Compound  Symmetry  System  Method  Remark  Result
AlInN2  Cm, #8  (001) biaxial strain, ε = +0.75%  r2SCAN+D3(BJ)  -  average electronic part of the relative permittivity 5.589; isotropically averaged refractive index n(λ → ∞) 2.364
Co5NbTa2Ti2  P4/mmm, #123  -  DFT (PBEsol)  -  DOS within ~0.2 eV of E_F 1.114 states/eV per atom
MnPtNi6  Pmm2  -  DFT (PBEsol)  -  average volume per atom 11.3 Å³ per atom
Ga8S2Se3Te3  Cm, #8  -  PBE+D3(BJ)  -  harmonic average of the effective mass of holes over crystal directions 0.227 m0
SbTaCl8  Cmmm  at 0.5 GPa  PBE+D3(BJ)  -  average volume per atom 26.2 Å³ per atom
Fe2Ge4O14Pb3  P321, #150  -  DFT (r2SCAN)  -  maximum local spin moment 3.970 μ_B
HfO8TiV2  Imm2, #44  (001) biaxial strain, ε = +1.6%  DFT (LDA)  -  average volume per atom 10.5 Å³ per atom
As3Ga6P2Sb  Cm, #8  +6.75% [100]/[010] shear strain  DFT (r2SCAN)  -  average distance from each atom to its closest neighbor 2.413 Å; d_min(P–first shell) 2.356 Å; largest P–ligand distance in the first coordination shell 2.460 Å
cotunnite-type calcium hydride  -  -  HSE06@PBE  -  calculated E_g 4.19 eV
Ge2Lu2O5  P-3m1, #164  -  DFT (PBEsol)  -  average volume per atom 14.7 Å³ per atom
AgHP2O6  R32  -  DFT (PBEsol)  doubtful  DOS within ~0.2 eV of E_F 0.104 states/eV per atom
antifluorite lithium selenide  Fm-3m, #225  -  DFT (PBEsol)  without LO-TO splitting  highest Γ-point phonon frequency 352 cm^-1
Al6NbTi  Cmmm, #65  under uniaxial strain of -1.5% in the [100] direction  optB88-vdW  -  average volume per atom 16.1 Å³ per atom
PdTh  Pnma, #62  (001) biaxial strain, ε = +1%  DFT (r2SCAN)  -  largest Th–ligand distance in the first coordination shell 3.166 Å; strain component in the direction normal to (001) -1.527 %
AgCl2Cu  P3m1, #156  (0001) biaxial strain, ε = +2.4%  DFT (LDA)  -  m_e* 0.18 m0
Ge3Sn  P-4m2, #115  -  DFT (PBE)  -  DOS within ~0.2 eV of E_F 0.062 states/eV per atom